DFT results

Crystal & Case & Method & Isotropic ¹⁷O hyperfine coupling a [MHz] & Axial ¹⁷O hyperfine coupling b (A∥ = a + 2b) [MHz] & Quadrupole coupling eQVzz/h of ¹⁷O [MHz] & Field-gradient asymmetry η & Net spin on the atom (in its Voronoi cell) [electrons] & Net p spin on the atom (in its PAW sphere) [electrons] \\
\hline
monoclinic hafnium oxide & pair made of F at the O position and Zr at the Hf position, charge 0, spin 1/2, on the O site with 3 Hf at a mean 2.08 Å, about C1 symmetry, nucleus: O with 3 Hf at 2.12 to 2.25 Å and 1 Zr at 2.24 Å, 2.24 Å from the atom with the most spin & HSE06 & 0.94 & -6.10 & -0.51 & 0.87 & 0.070 & 0.015 \\